* Y2ZrC3 [C2/m]: DFT-r2SCAN cell parameter a 6.034 Å, unit cell dimension b 3.490 Å, lattice constant c 8.658 Å, ρ_calc 5.557 g cm⁻³, average nearest-neighbor distance 2.440 Å, mean bond length at the Zr site for 6-fold coordination 2.378 Å
* ZrSeTe, isolated sheet: DFT-r2SCAN ionization potential (IP) 5.19 eV
* NiAs-type MgTe: WC G_VRH 23.95 GPa, E_Hill 61.92 GPa, C11 80.28 GPa, C12 37.70 GPa, C13 28.43 GPa, C33 98.20 GPa
* Sr3Mg2Al4(1 1 0) surface [C2/m], 8.8 Å film: DFT-r2SCAN (remark: doubtful: it includes the strain energy of another functional's geometry) surface energy 0.54 J/m^2